First-principles data

Q: What does r²SCAN give for BrC4Sc4Ta (R-3m, no. 166)?
A: The formation enthalpy is -0.93 eV/atom.

Task: estimate the r²SCAN result for titanium monosilicide (TiSi) (I41/amd, no. 141).
Answer: calculated density 4.26 g/cm³, formation energy with respect to competing phases 14 meV atom⁻¹, E_coh per atom 5.46 eV/atom and DOS(EF) 0.37 per eV per atom
In the lab, TiSi (FeB type, Pnma) shows a density of 4.34 g/cm³.

Q: What does r²SCAN give for the (101) surface of Ca4TiN4 (P-1)?
A: The surface energy per unit area is 1.11 J m⁻².

Q: What does HSE06 give for CeSc3In4(BO3)8 (R-3)?
A: The volume per atom is 10.7 A^3/atom.

Task: estimate the r²SCAN result for the (11-26) surface of Hf3O (hafnium oxide) (R-3c, no. 167).
Answer: electron work function 3.44 eV

Task: estimate the r2SCAN+rVV10 result for Al7As3P2S3 (Pmc21, no. 26).
Answer: formation enthalpy -0.83 eV/atom

Q: What does r²SCAN give for La2FeB10 (lanthanum iron boride) (Pbam, no. 55)?
A: The shear modulus of elasticity is 160 GPa and the elastic modulus (E) is 371 GPa.

Q: What does r2SCAN+rVV10 give for K2PtTe3 (potassium platinum telluride) (C2/m, no. 12)?
A: The formation enthalpy is -0.68 eV/atom.